Calculated properties

According to DFT-HSE06, Ga6Al2PNAs6 in Amm2 (remark: doubtful: it includes the strain energy of another functional's geometry) has an energy of mixing from Ga3AlPAs3 and Ga3AlNAs3 in the Pmm2 structure of -2.791 meV/atom.